First-principles data

Formula & Method & Remark & Result \\
\hline
HfSiO$_{4}$ with a crystalline CrW metal gate, with 4.5 interfacial O atoms per nm² & r²SCAN & a learned potential made the glass & work function of the separated electrode 4.989 eV; work of separation W$_{sep}$ without relaxation 1.236 J/m^2 \\
Al$_{2}$O$_{3}$ with a PdSi metal gate & r²SCAN & a learned potential made the glass & work function of the separated electrode 4.784 eV; work of separation W$_{sep}$ without relaxation 1.208 J/m^2 \\
HfSiO$_{4}$ with a crystalline AlV metal gate, with 2 interfacial O atoms per nm² & r²SCAN & a learned potential made the glass & work function of the separated electrode 4.289 eV; work of separation W$_{sep}$ without relaxation 1.483 J/m^2 \\
HfO$_{2}$ with a largely disordered HfV metal gate, with 4.5 interfacial O atoms per nm² & r²SCAN & a learned potential made the glass & work function of the separated electrode 3.798 eV \\
Al$_{2}$O$_{3}$ with a largely disordered Ba metal gate, with 2 interfacial O atoms per nm² & r²SCAN & a learned potential made the glass & work function of the separated electrode 2.425 eV; work of separation W$_{sep}$ without relaxation 2.709 J/m^2 \\
largely disordered CaW on amorphous HfO2 with 2 O/nm² between them & r²SCAN & a learned potential made the glass & work function of the separated electrode 2.827 eV; work of separation W$_{sep}$ without relaxation 3.355 J/m^2 \\
Ta3Si on amorphous HfO2 & r²SCAN & a learned potential made the glass & work function of the separated electrode 3.966 eV; work of separation W$_{sep}$ without relaxation 2.597 J/m^2 \\
crystalline Ru3Ni on amorphous HfO2 with 7 O/nm² between them & r²SCAN & a learned potential made the glass & work function of the separated electrode 6.060 eV; work of separation W$_{sep}$ without relaxation 1.766 J/m^2 \\
Al$_{2}$O$_{3}$ with a Ti$_{3}$Be metal gate & r²SCAN & a learned potential made the glass & work function of the separated electrode 3.569 eV; work of separation W$_{sep}$ without relaxation 3.977 J/m^2 \\
crystalline Ti3ScN4 on amorphous ZrO2 with 2 O/nm² between them & r²SCAN & a learned potential made the glass & work function of the separated electrode 4.506 eV; work of separation W$_{sep}$ without relaxation 3.723 J/m^2 \\
Al$_{2}$O$_{3}$ with a crystalline TaTiN$_{2}$ metal gate, with 2 interfacial O atoms per nm² & r²SCAN & a learned potential made the glass & work function of the separated electrode 4.442 eV; work of separation W$_{sep}$ without relaxation 2.607 J/m^2 \\
HfO$_{2}$ with a crystalline HfNb metal gate, with 2 interfacial O atoms per nm² & r²SCAN & a learned potential made the glass & work function of the separated electrode 4.235 eV; work of separation W$_{sep}$ without relaxation 3.720 J/m^2 \\
crystalline Hf3TiC4 on amorphous ZrO2 with 4.5 O/nm² between them & r²SCAN & a learned potential made the glass & work function of the separated electrode 5.001 eV \\
HfSiO$_{4}$ with a crystalline MoTaC$_{2}$ metal gate, with 4.5 interfacial O atoms per nm² & r²SCAN & a learned potential made the glass & work function of the separated electrode 5.210 eV \\
Al$_{2}$O$_{3}$ with a crystalline ZrC metal gate, with 2 interfacial O atoms per nm² & r²SCAN & a learned potential made the glass & work function of the separated electrode 4.468 eV; work of separation W$_{sep}$ without relaxation 3.475 J/m^2 \\
largely disordered Ba3Cd on amorphous ZrO2 with 4.5 O/nm² between them & r²SCAN & a learned potential made the glass & work function of the separated electrode 2.709 eV \\
HfO$_{2}$ with a largely disordered Cr$_{3}$Y metal gate, with 2 interfacial O atoms per nm² & r²SCAN & a learned potential made the glass & work function of the separated electrode 3.380 eV; work of separation W$_{sep}$ without relaxation 3.824 J/m^2 \\
ZrO$_{2}$ with an Al$_{3}$Co metal gate & r²SCAN & a learned potential made the glass & work function of the separated electrode 4.117 eV; work of separation W$_{sep}$ without relaxation 1.937 J/m^2 \\
HfO$_{2}$ with an OsTi metal gate & r²SCAN & a learned potential made the glass & work function of the separated electrode 3.482 eV; work of separation W$_{sep}$ without relaxation 3.422 J/m^2 \\
HfO$_{2}$ with a crystalline HfWN$_{2}$ metal gate, with 2 interfacial O atoms per nm² & r²SCAN & a learned potential made the glass & work function of the separated electrode 5.088 eV; work of separation W$_{sep}$ without relaxation 4.784 J/m^2 \\
ZrO$_{2}$ with a TaW metal gate & r²SCAN & a learned potential made the glass & work function of the separated electrode 4.089 eV; work of separation W$_{sep}$ without relaxation 3.449 J/m^2 \\
Al$_{2}$O$_{3}$ with a crystalline TiZr metal gate, with 2 interfacial O atoms per nm² & r²SCAN & a learned potential made the glass & work function of the separated electrode 3.673 eV; work of separation W$_{sep}$ without relaxation 3.784 J/m^2 \\
HfO$_{2}$ with a TaY metal gate & r²SCAN & a learned potential made the glass & work function of the separated electrode 3.028 eV; work of separation W$_{sep}$ without relaxation 3.415 J/m^2 \\
Al$_{2}$O$_{3}$ with a largely disordered CdPt metal gate, with 7 interfacial O atoms per nm² & r²SCAN & a learned potential made the glass & work function of the separated electrode 4.650 eV \\